DFT results

Formula  Symmetry  Functional  Average distance from Sr to its 3 nearest neighbors [Å]
triclinic Sr₇CaNi₄  P1, triclinic  r2SCAN meta-GGA  3.103